DFT results

Formula; Case; Theory; Remark; log10 of the Cu(111)/SiO2 uptake rate ratio at 150 °C; log10 of the Cu(111)/SiO2 uptake rate ratio at 250 °C; log10 of the Cu(111)/SiO2 uptake rate ratio at 350 °C
bare Cu(111) vs. a-SiO2 (4.1 OH/nm²); "initial uptake of (cyclopentadienyl)tris(dimethylamido)hafnium after the inhibitor 1,2,4-triazole (100 Pa; a layer with a one-molecule gap in each cell wherever it stays), partial pressure of the precursor: 10 Pa"; transition-state theory on rev-vdW-DF2//r2SCAN+rVV10 (no better than guessing on published processes); "this method missed its lab check on sticking probabilities; first steps on ideal surfaces, not a film's selectivity; one patch of a glass that a learned potential made; the slab has a lower form; this approach missed its lab check on selectivity; uptake on Cu(111) may be too high"; -1.5; -2.5; -3.0